Calculated properties

## tetragonal Zn$_4$GeSiO$_8$ [I$\bar{4}$]
MACE-MPA-0+D3(BJ) (machine-learned potential) results
lowest zone-centre optic mode frequency (negative when imaginary): 87.93 1/cm

## In2GaAs2Sb [Imm2]
DFT-LDA results
lowest zone-centre optic mode frequency (negative when imaginary): 52.36 1/cm

## cubic Zn$_2$SiO$_4$ [Fd$\bar{3}$m]
DFT (PBEsol) results
lowest zone-centre optic mode frequency (negative when imaginary): 94.63 1/cm
orientationally averaged electronic relative permittivity ε$_r$,∞: 3.976
polarization-averaged long-wavelength refractive index: 1.994
birefringence Δn (n$_e$ − n$_o$): 0.000
measured: Zn2SiO4 (willemite, R-3): refractive index 1.691 (at 589 nm); Zn2SiO4 (β): size of the birefringence 0.009 (at 589 nm)

## orthorhombic CdZnSnO$_4$ [Imma]
MACE-MPA-0 (machine-learned potential) results
lowest zone-centre optic mode frequency (negative when imaginary): 55.53 1/cm